Computed values

VMnFeSi [F4̄3m] was studied in r²SCAN, where its magnetic moment equals 0.00 μ_B/atom.